{"formula": "monoclinic OsRhS5Y", "sg": "C2/m", "xc": "r2SCAN+rVV10", "formation energy [eV per atom]": -1.00}
{"formula": "Ba3B2Se6", "sg": "R-3c", "xc": "DFT-r2SCAN", "formation energy [eV per atom]": -1.42}
{"formula": "rhombohedral N2TiV", "sg": "R-3m", "case": "spin-restricted", "xc": "DFT-r2SCAN", "formation energy [eV per atom]": -1.56}
{"formula": "hexagonal AlAs3V2", "sg": "P63/mmc", "xc": "r2SCAN+rVV10", "formation energy [eV per atom]": -0.45}
{"formula": "trigonal Cl6Cu2Re", "sg": "P-31c", "xc": "r2SCAN+rVV10", "formation energy [eV per atom]": -0.79}
{"formula": "monoclinic Cu4O4V", "sg": "P21/c", "xc": "r2SCAN+U", "formation energy [eV per atom]": -1.17}
{"formula": "orthorhombic RhW2Zn", "sg": "Pmma", "xc": "DFT-r2SCAN", "formation energy [eV per atom]": -0.17}
{"formula": "cubic AgAsZn", "sg": "F-43m", "xc": "r2SCAN+rVV10", "formation energy [eV per atom]": 0.03}